Calculated properties

Task: estimate the r²SCAN result for Cu in the Ti matrix (T = 450 K).
Answer: Gibbs free energy of grain boundary segregation -0.357 eV, E_seg,min -0.398 eV and volume increase per atom of solute in solid solution -6.512 Å^3